Compound	Symmetry	Case	Method	Computed band-gap energy [eV]	measured
Ge2BiNbO6	P1	-	rev-vdW-DF2	2.06	-
Sc3Pt2In (101) surface	P4/mmm	thickness t = 9.4 Å	vdW-DF2	0.00	-
La4Pt4MgIn	P4/m	-	HSE03	0.00	-
Fe2CoPt3	P2/m	(110) surface, 9.2 Å film	HSE06	0.00	-
Hf2Mn3Ge4	Fmmm	-	PBEsol	0.00	-
Ga2AsSb	C2/m	-	vdW-DF2	0.00	GaAs0.5Sb0.5 (alloy, F-43m): band gap 0.81 eV
Ag2HgSiOTe3	Cm	-	M06-SX	1.16	-
BaPtPdAl2 (110) surface	Cmme	thickness t = 4.5 Å	HSE06	0.00	-
Hf4Mn (110) surface	I4/m	thickness t = 10.9 Å	HSE06	0.00	-
MgSc2Hf	R-3m	-	PBEsol	0.00	-
AlAsO4 (100) surface	Cmmm	thickness t = 6.0 Å	HSE12	1.24	-
FeCoSi	Pnma	-	optB86b-vdW	0.00	-
MgHgZnCdS4	Cm	-	HSE06	1.99	-
TaNb2	Cmmm	-	SCAN+rVV10	0.00	-
MgZrN2	-	film, in (001) orientation,, ~11 Å slab cut parallel to {11-20} of the hexagonal parent structure, with Ca occupying the outermost Mg sites	SCAN+rVV10	1.56	-
Ga2In2B2AsSb5	Pmm2	-	HSE06	0.39	-
HgZnSe2 (110) surface	I-42d	thickness t = 10.4 Å	HSE06	1.76	-
NiCu8 (001) surface	I4/mmm	thickness t = 5.3 Å	HSE06	0.00	-
NbW6Mo5 (001) surface	Immm	thickness t = 13.4 Å	BEEF-vdW	0.00	-
Ca3SnSe4	P4/mmm	-	HSE03	0.60	-
LuScB2O6	R-3	-	HSE06	6.61	-
Ti2As	I4/mmm	-	r2SCAN+rVV10	0.00	-
Sc3O (11-20) surface	P6_322	thickness t = 13.9 Å	HSE06	0.00	-
Nb5In	P4/mmm	(110) surface, 7.2 Å film	HSEsol+SOC	0.00	-